[r2SCAN] Na2CePrS4 (space group P2/m) (remark: 4f levels left out): computed energy gap = 0.73 eV
[HSE06] ZnRhF5 (space group C2/c): computed energy gap = 3.23 eV
[HSE06] RbCaBrCl2 (space group P4mm): computed energy gap = 5.96 eV
[r2SCAN] BaNpTiO6 (space group P-31c): computed energy gap = 1.87 eV
[HSE06] Ni6SbAs (space group P4/mmm): computed energy gap = 0.00 eV
[r2SCAN] Ba2Cu5Zn5 (space group Pmmm): computed energy gap = 0.00 eV
[GW (G₀W₀@r2SCAN)] KPrTe4 (space group P4/nbm) (remark: 4f levels left out): computed energy gap = 1.14 eV
[HSE06] ZnTa2O6 (zinc tantalate) (space group C2/m): computed energy gap = 5.63 eV; vs lab value: ZnTa2O6 (Pbcn): band gap = 4.36 eV
[r2SCAN+rVV10] C19H15NO2 (space group P-1): computed energy gap = 2.01 eV
[HSE06] Fr2ZnS2 (space group Ibam): computed energy gap = 3.18 eV
[r2SCAN+rVV10] AsPSe3 (space group Ima2): computed energy gap = 1.35 eV
[HSE06] Ba(SeH)F (space group Amm2): computed energy gap = 3.78 eV
[r2SCAN] MgZn5Ga6 (space group P2/m): computed energy gap = 0.00 eV
[HSE06] PbCd3Cl8 (space group R-3m): computed energy gap = 4.03 eV
[HSE06] BiNpN (space group P4/nmm): computed energy gap = 0.00 eV
[HSE06] NaAgCuF5 (space group C2/c): computed energy gap = 1.01 eV
[r2SCAN] SrCuAlSi2 (space group I-4m2): computed energy gap = 0.00 eV
[HSE06] Nd(HCO2)3 (neodymium triformate) (space group R3m) (remark: 4f levels left out): computed energy gap = 6.04 eV
[HSE06] PuFeGeH2 (space group Cmcm): computed energy gap = 0.00 eV
[r2SCAN] CsC3ON3 (space group P2_1/c): computed energy gap = 2.35 eV
[r2SCAN+rVV10] KInSbH (space group R3m): computed energy gap = 1.25 eV
[HSE06] BaLa2Te3 (space group P-3m1): computed energy gap = 0.00 eV
[HSE06] K3WO(SH)S3 (space group Pmn21): computed energy gap = 3.27 eV
[r2SCAN] Pd2Ag4Au3 (space group C2/m): computed energy gap = 0.00 eV
[r2SCAN+rVV10] K3Y3TiSe8 (space group R-3m): computed energy gap = 1.13 eV
[HSE06] K2NaCoH6 (space group Fm-3m): computed energy gap = 4.04 eV
[r2SCAN] BaPt2Zn9 (space group I4_1/amd): computed energy gap = 0.00 eV
[HSE06] K2NaCo2F7 (space group C2): computed energy gap = 5.10 eV
[HSE06] LiTaSiO5 (space group P2_1/c): computed energy gap = 5.53 eV
[r2SCAN+rVV10] TlCuI2Br6 (space group P-1): computed energy gap = 0.05 eV
[r2SCAN] SmCoSi3 (space group I4mm) (remark: 4f levels left out): computed energy gap = 0.00 eV
[HSE06] K2LiBO3 (space group C2): computed energy gap = 5.52 eV